PBEsol on r²SCAN geometries predicts that Rh dissolved in N1 Ta2 in P-31m, #162 (rich limits set by the pure elements or spontaneous vacancies, ignoring other compounds) (remark: the same calculation in r2SCAN missed its lab check) has an equilibrium activation energy of diffusion by Ta vacancies, from its most stable site (Ta-rich) of 5.67 eV and an equilibrium activation energy of diffusion by Ta vacancies, from its most stable site (N-rich) of 4.08 eV.

PBEsol on r²SCAN geometries gives dissolved Pt in TaN in P-62m (rich limits set by the pure elements or spontaneous vacancies, ignoring other compounds) (remark: the same calculation in r2SCAN missed its lab check; may not be converged with the cell's size; this route is in doubt) an equilibrium activation energy of diffusion by Ta vacancies, from its most stable site (Ta-rich) of 6.63 eV and an equilibrium activation energy of diffusion by Ta vacancies, from its most stable site (N-rich) of 3.94 eV.

r2SCAN gives Sc dissolved in C1 Ta1 in Fm-3m, #225 (rich limits set by the pure elements or spontaneous vacancies, ignoring other compounds) (remark: this method missed its lab check; this route is in doubt) an equilibrium activation energy of diffusion by Ta vacancies, from its most stable site (Ta-rich) of 8.30 eV and an equilibrium activation energy of diffusion by Ta vacancies, from its most stable site (C-rich) of 7.67 eV.